Computed values

Within PET-OMat-S (machine-learned potential), SrHgSi (P63/mmc) is found to have a bulk modulus of 41 GPa.

LiCa3Ru2Ga6 (R3m, No. 160) was studied in PBEsol, where its bulk modulus equals 84 GPa.

PtAlSi (P4/nmm, No. 129) was studied in PBEsol, where its bulk modulus equals 156 GPa.

In5GaAs2Sb4 (Cm, No. 8) was studied in PBEsol, where its bulk modulus equals 47 GPa.

LiCdP (P63mc, No. 186) was studied in PBEsol, where its bulk modulus equals 58 GPa.

Cs2Sb2SeTe3 (P1, No. 1) was studied in PBEsol, where its bulk modulus equals 8 GPa.

Within EAM (force field), Ta3W5 (Cmmm, No. 65) is found to have a bulk modulus of 260 GPa.

Within PBEsol, YIrPO (P4/nmm, No. 129) is found to have a bulk modulus of 133 GPa.

Li2InAsS4 (I-42m, No. 121) was studied in PET-MAD-S 1.6 (machine-learned potential), where its bulk modulus equals 31 GPa.

Within optPBE-vdW, ScZrRuCo (P4mm) is found to have a bulk modulus of 146 GPa.

W2Ti2Ge3Si5 (P4mm, No. 99) was studied in PBEsol, where its bulk modulus equals 174 GPa.

BeSe (P42/mnm, No. 136) was studied in PBEsol, where its bulk modulus equals 73 GPa. In experiments on BeSe (zincblende, F-43m), the bulk modulus is 92 GPa.